Calculated properties

- Ag at the Σ3 (112)[1-10] symmetric tilt grain boundary in fcc Cu, 1.6 solute atoms per nm²: PBEsol (remark: the same calculation in r2SCAN missed its lab check) segregation energy from its most stable site in bulk Cu (negative if bound) (most stable site) -0.24 eV